With PBE+U, we obtain for Gd$_{11}$Pd$_4$Zn$_9$ in Cmmm, no. 65 a formation energy per atom of -0.48 eV atom⁻¹.

Calculations on Sr2HfNbO6 in P4/mmm, no. 123 with DFT (PBEsol) yield a formation energy per atom of -3.19 eV atom⁻¹.

With r2SCAN+D3(BJ), we obtain for ZrSiC$_2$ in P6$_3$mc, no. 186 a formation energy per atom of -0.11 eV atom⁻¹.

Calculations on LaY$_2$NbO$_7$ in Cmcm, no. 63 with MACE-MPA-0 (machine-learned potential) yield a formation energy per atom of -3.47 eV atom⁻¹.

With vdW-DF-C09, we obtain for Nb$_2$SSe$_2$Te in P3m1, no. 156 a formation energy per atom of -0.86 eV atom⁻¹.

Calculations on Pb$_2$HfTiO$_6$ in P4/mmm, no. 123 with DFT (PBEsol) yield a formation energy per atom of -2.54 eV atom⁻¹.

With DFT (PBE), we obtain for Pb2ZrTiO6 in Fm-3m (remark: doubtful: it includes the strain energy of another functional's geometry) a formation energy per atom of -2.33 eV atom⁻¹.

With PW91, we obtain for rock-salt PbSe a formation energy per atom of -0.58 eV atom⁻¹. Experiment gives it a formation enthalpy of -0.5332 eV/atom (298 K).